Simulation summary

HSE gives the point defect Ta(i) in Si (global-minimum configuration found for each charge state) (remark: a charge isn't stable at this strain) a ΔE_f at +2% biaxial strain in the (001) plane, lowest-energy defect orientation, q = -1, E_F = E_VBM of -221 meV.